DFT results

CrMn2SbN (space group P4/mmm) by r2SCAN → unscreened free-electron (Drude) plasma energy 3.20 eV, minimum Drude plasma frequency over polarization directions 1.22 eV, lowest plasmon frequency 14.87 eV, fraction of incident sunlight absorbed by an opaque specimen 48 %, visible light transmission (VLT) through a 10 nm film 22 %, spectral extent of optical hyperbolicity 0.00 eV